reaction SiCl4* → SiCl3* + Cl* on Si-terminated PtSi(011) (axes b < a < c) precovered with 3.8 CH3 per nm², 1.58 nm² cell / harmonic transition-state theory on rev-vdW-DF2 (remark: this method missed its lab check on clean surfaces' barriers; the saddle is mainly another motion than the bond's breaking; may be too fast, as any rise to the separated fragments isn't counted) / log10 kf(200 °C) in s⁻¹: 7.6 / log10 kf(300 °C) in s⁻¹: 8.4 / log10 kf(400 °C) in s⁻¹: 9.0 / log10 of the unblocked reaction probability per gas-surface encounter at 300 °C (no blocking by the layer): -3.9
CHC* → C2* + H* on Ru(10-15) precovered with 8.9 O/nm², 1.35 nm² cell / harmonic transition-state theory on r2SCAN+rVV10//rev-vdW-DF2 (remark: the same calculation in rev-vdW-DF2 missed its lab check on clean surfaces' barriers; the layer rearranges into a higher form than its reference, and a lower one may exist; the search may have missed a lower arrangement of the layer) / log10 kf(200 °C) in s⁻¹: 5.3 / log10 kf(300 °C) in s⁻¹: 6.7 / log10 kf(400 °C) in s⁻¹: 7.7 / base-10 logarithm of the per-site reverse rate constant in s⁻¹ at 300 °C and unit coverages: 11.5
Mo(110): BH2OC(CH3)(CHC(CH3)(O))* -> BHOC(CH3)(CHC(CH3)(O))* + H* / harmonic transition-state theory on optB88-vdW//rev-vdW-DF2 (remark: the same calculation in rev-vdW-DF2 missed its lab check on barriers; a lower, chelated state may have been missed) / log10 kf(200 °C) in s⁻¹: 11.5 / log10 kf(300 °C) in s⁻¹: 11.9 / log10 kf(400 °C) in s⁻¹: 12.3
reaction Ni(CH2CHCH2)(Cp)* → Ni(cyclo[CCHCHCHCH])(CH2CHCH2)* + H* on Si-terminated NiSi2(111) precovered with 7.8 Cl per nm², 1.15 nm² cell / harmonic transition-state theory on RPBE//rev-vdW-DF2 (remark: the surface itself rearranges; the layer rearranges into a higher form than its reference, and a lower one may exist; a lower path may have been missed; may be too fast, as any rise to the separated fragments isn't counted) / log10 kf(200 °C) in s⁻¹: -25.4 / log10 kf(300 °C) in s⁻¹: -19.0 / log10 kf(400 °C) in s⁻¹: -14.5 / log10 of the unblocked reaction probability per gas-surface encounter at 300 °C (no blocking by the layer): -36.3
elementary step HN(CH3)2* → N(CH3)2* + H* at the Co/Si-terminated (110) surface of CoSi2 / harmonic transition-state theory on RPBE//rev-vdW-DF2 / log10 kf(200 °C) in s⁻¹: 1.9 / log10 kf(300 °C) in s⁻¹: 3.9 / log10 kf(400 °C) in s⁻¹: 5.3 / base-10 logarithm of the per-site reverse rate constant in s⁻¹ at 300 °C and unit coverages: 4.0 / log10 of the reaction probability per gas-surface collision at 300 °C: -9.7
the reaction C2H6* → 2 CH3* on Al-terminated D023-ZrAl3(110) / harmonic transition-state theory on r2SCAN+rVV10//rev-vdW-DF2 (remark: the same calculation in rev-vdW-DF2 missed its lab check on barriers) / log10 kf(200 °C) in s⁻¹: -16.2 / log10 kf(300 °C) in s⁻¹: -11.3 / log10 kf(400 °C) in s⁻¹: -7.9 / base-10 logarithm of the per-site reverse rate constant in s⁻¹ at 300 °C and unit coverages: -11.8 / log10 of the reaction probability per gas-surface collision at 300 °C: -23.3
reaction H2* → 2 H* on Al-terminated RuAl(100) precovered with 5.6 Cl per nm², 1.07 nm² cell / harmonic transition-state theory on rev-vdW-DF2 (remark: this method missed its lab check on clean surfaces' barriers; the search may have missed a lower arrangement of the layer) / log10 kf(200 °C) in s⁻¹: 2.3 / log10 kf(300 °C) in s⁻¹: 4.1 / log10 kf(400 °C) in s⁻¹: 5.3 / base-10 logarithm of the per-site reverse rate constant in s⁻¹ at 300 °C and unit coverages: -0.1 / log10 of the unblocked reaction probability per gas-surface encounter at 300 °C (no blocking by the layer): -9.2
the reaction Al(N(CH3)2)3* → Al(N(CH3)2)2* + N(CH3)2* on Al/Ni-terminated NiAl(110) precovered with 6.1 Cl per nm², 1.64 nm² cell / harmonic transition-state theory on r2SCAN+rVV10//rev-vdW-DF2 (remark: the same calculation in rev-vdW-DF2 missed its lab check on clean surfaces' barriers; the layer rearranges into a higher form than its reference, and a lower one may exist; the search may have missed a lower arrangement of the layer; may be too fast, as any rise to the separated fragments isn't counted) / log10 kf(200 °C) in s⁻¹: 3.6 / log10 kf(300 °C) in s⁻¹: 5.5 / log10 kf(400 °C) in s⁻¹: 6.8 / log10 of the unblocked reaction probability per gas-surface encounter at 300 °C (no blocking by the layer): 0.0